According to LDA, a neutral Ti interstitial in Hf3TiSe8 [P-3m1] (36-atom cell, from the pure elements) (remark: doubtful: it includes the strain energy of another functional's geometry) has an E_f of -1.13 eV.
At the r²SCAN level, a neutral Ti_La center in BaLaTi2O5 [P4/mmm, No. 123] (36-atom supercell, elemental reference states) shows an E_f of 3.43 eV.
At the r2SCAN-L level, a neutral V_Sr center (14-fold site) in Sr5Al6 [P-6m2, No. 187] (in the aluminum-rich limit, using a cell of 33 atoms) (remark: doubtful: it includes the strain energy of another functional's geometry) shows an E_f of 0.80 eV.
At the PBEsol level, a neutral La_Ga center (4-fold site) in La2Au4Ga3Si [P-4m2, No. 115] (30-atom supercell, elemental reference states) shows an E_f of 1.17 eV.
According to HSE06, a neutral Cu_Pd center (8-fold site) in Pd3AgCu2 [P4/mmm, No. 123] (24-atom supercell, elemental reference states) (remark: doubtful: it includes the strain energy of another functional's geometry) has an E_f of -0.04 eV.
At the PBEsol level, a neutral O_i center in Ga6NP5 [C222, No. 21] (24-atom supercell, elemental reference states) shows an E_f of -1.36 eV.
At the r²SCAN level, a neutral P-on-Al antisite (site 3 of 5) in InGaAl5P7 [R3m] (42-atom cell, from the pure elements) (remark: doubtful: it includes the strain energy of another functional's geometry) shows an E_f of 3.46 eV.
At the MS-B86bl level, a neutral P_i center in Y6As2PTe3 [P-1, No. 2] (36-atom supercell, elemental reference states) (remark: doubtful: it includes the strain energy of another functional's geometry) shows an E_f of 1.61 eV.